Calculated properties

- homogeneous gas reaction CuCl + SiHCl → Cu(SiHCl$_2$) (bond insertion): ωB97X-D3(BJ) Hirshfeld charge on the Cu in the product 0.28 e, Hirshfeld charge on the Si in the product 0.10 e